interstitial H near the amorphous Al₂O₃/β-Ga₂O₃(-201) interface (0.2 Å into the β-Ga2O3 from interface 1, bonded to 1 O at charge +1, bonded to 3 Al at charge -1) was studied in TASK (remark: one site in one model; its depth differs with its charge; the same calculation in HSE06 missed its lab check), where its (+1/-1) charge-state transition level above the valence-band edge of β-Ga₂O₃ equals 3.88 eV.
Within HISS, an O vacancy plus H close to the interface between amorphous SiO₂ and β-phase Ga₂O₃(-201) (1.0 Å into the β-Ga2O3 from interface 1) (remark: one site in one model; the passivant doesn't stay bonded at the defect; a nearby site is lower; a lower state of another sort isn't counted; includes a wider rearrangement of the stack; its depth differs with its charge; the same calculation in HSE06 missed its lab check) is found to have a (+3/+1) charge-state transition level above the valence-band edge of β-Ga₂O₃ of 3.10 eV.